Simulation summary

compound & space group & functional & result \\
\hline
Ba3Y2MoO9 & #71 & r²SCAN & Mo–O nearest-neighbor distance 1.92 angstrom; Y–O nearest-neighbor distance 2.10 angstrom; Ba–O nearest-neighbor distance 2.86 angstrom \\
V2NiPd3 & #25 & r²SCAN & V–Pd nearest-neighbor distance 2.54 angstrom; Ni–Pd nearest-neighbor distance 2.60 angstrom; V–Ni nearest-neighbor distance 2.62 angstrom \\